Formula, System, Method, Remark, Result
nitrogen-on-oxygen substitutional defect in amorphous indium-gallium-zinc oxide (In:Ga:Zn molar ratio of 2:1:2), "O site, originally CN = 4 with r(Zn–O) = 1.93, 1.93 Å and r(In–O) = 2.16, 2.22 Å", DFT-HSE06, "a learned potential made the glass; not checked against measurements, and a related check on crystals missed; one site in one model", "ΔE for filling V_O with ½N2 (q = 0 → -1, EF = E_CBM, negative if favorable) 0.08 eV; ΔE for filling V_O with ½N2 (q = +2 → -1, EF = E_CBM, negative if favorable) -0.14 eV"
N on O's site in amorphous In-Ga oxide (In:Ga = 3:1), mean over sites, DFT-r2SCAN, "a learned potential made the glass; not checked against measurements, and a related check on crystals missed; the sites that gave a value needn't be typical", "ΔE for filling V_O with ½N2 (q = 0 → -1, EF = E_CBM, negative if favorable) 0.50 eV"
Cl_O in amorphous In-Zn oxide (In:Zn = 5:1), "at an O site originally bonded to Zn at 2.04 Å, In at 2.27 Å, In at 2.32 Å, In at 2.43 Å, In at 2.53 Å", DFT-r2SCAN, a learned potential made the glass; not checked against measurements; one site in one model, "ΔE for filling V_O with ½Cl2 (q = +2 → +1, EF = E_CBM, negative if favorable) -1.46 eV"
F occupying the oxygen site in a-InGaZnO4, "O site with Ga–O = 1.89 Å, Zn–O = 1.95 Å and In–O = 2.12 Å before defect formation", DD-PBE0, a learned potential made the glass; not checked against measurements; one site in one model, "ΔE for filling V_O with ½F2 (q = 0 → +1, EF = E_CBM, negative if favorable) -4.56 eV; ΔE for filling V_O with ½F2 (q = +2 → +1, EF = E_CBM, negative if favorable) -5.40 eV"
F on O's site in amorphous In-Zn oxide (In:Zn = 1:3), "at an O site originally bonded to Zn at 1.92 Å, Zn at 2.15 Å, In at 2.17 Å, In at 2.43 Å", DFT-HSE06, a learned potential made the glass; not checked against measurements; one site in one model, "ΔE for filling V_O with ½F2 (q = 0 → +1, EF = E_CBM, negative if favorable) -4.48 eV; ΔE for filling V_O with ½F2 (q = +2 → +1, EF = E_CBM, negative if favorable) -4.35 eV"
F_O in amorphous Ga-Zn oxide (Ga:Zn = 1:1), "O site with Ga–O = 1.79 Å and Zn–O = 1.90, 1.95 Å before defect formation", DFT-r2SCAN, a learned potential made the glass; not checked against measurements; one site in one model, "ΔE for filling V_O with ½F2 (q = 0 → +1, EF = E_CBM, negative if favorable) -4.21 eV; ΔE for filling V_O with ½F2 (q = +2 → +1, EF = E_CBM, negative if favorable) -5.42 eV"
F_O in amorphous In-Zn oxide (In:Zn = 2:1), "first shell of the O site before the defect is introduced: Zn at 1.98 Å, In at 2.12, 2.12 and 2.59 Å", DFT-r2SCAN, a learned potential made the glass; not checked against measurements; one site in one model, "ΔE for filling V_O with ½F2 (q = 0 → +1, EF = E_CBM, negative if favorable) -6.27 eV; ΔE for filling V_O with ½F2 (q = +2 → +1, EF = E_CBM, negative if favorable) -4.22 eV"
fluorine-on-oxygen substitutional defect in amorphous indium-gallium-zinc oxide (In:Ga:Zn molar ratio of 4:1:1), at an O position whose bonds measured 1.85 and 1.87 Å to Ga and 2.13 Å to In before the defect was introduced, DFT-HSE06, a learned potential made the glass; not checked against measurements; one site in one model, "ΔE for filling V_O with ½F2 (q = 0 → +1, EF = E_CBM, negative if favorable) -4.49 eV; ΔE for filling V_O with ½F2 (q = +2 → +1, EF = E_CBM, negative if favorable) -3.77 eV"
N_O in amorphous Ga-Zn oxide (Ga:Zn = 2:1), "O site, first coordination shell in the undefected structure: 3 Ga at 1.87, 1.90, 1.94 Å", DD-PBE0, "a learned potential made the glass; not checked against measurements, and a related check on crystals missed; one site in one model", "ΔE for filling V_O with ½N2 (q = 0 → -1, EF = E_CBM, negative if favorable) -2.12 eV; ΔE for filling V_O with ½N2 (q = +2 → -1, EF = E_CBM, negative if favorable) -4.53 eV"
N_O in amorphous In-Zn oxide (In:Zn = 1:5), "on a fourfold-coordinated O site with Zn (2.02, 2.04, 2.05 Å) and In (2.30 Å) neighbors in the pristine host", DFT-r2SCAN, "a learned potential made the glass; not checked against measurements, and a related check on crystals missed; one site in one model", "ΔE for filling V_O with ½N2 (q = 0 → -1, EF = E_CBM, negative if favorable) 0.11 eV; ΔE for filling V_O with ½N2 (q = +2 → -1, EF = E_CBM, negative if favorable) 0.68 eV"
N_O in amorphous In-Ga oxide (In:Ga = 1:1), "O site, first coordination shell in the undefected structure: 3 Ga at 1.85, 1.88, 2.04 Å", HSE06 (relaxed in HSE06), "a learned potential made the glass; not checked against measurements, and a related check on crystals missed; one site in one model", "ΔE for filling V_O with ½N2 (q = 0 → -1, EF = E_CBM, negative if favorable) -0.25 eV; ΔE for filling V_O with ½N2 (q = +2 → -1, EF = E_CBM, negative if favorable) -0.08 eV"
N_O in amorphous Ga-Zn oxide (Ga:Zn = 1:5), "first shell of the O site before the defect is introduced: Ga at 1.87 Å, Zn at 2.02, 2.03 and 2.12 Å", DD-PBE0, "a learned potential made the glass; not checked against measurements, and a related check on crystals missed; one site in one model", "ΔE for filling V_O with ½N2 (q = 0 → -1, EF = E_CBM, negative if favorable) -0.80 eV; ΔE for filling V_O with ½N2 (q = +2 → -1, EF = E_CBM, negative if favorable) -1.72 eV"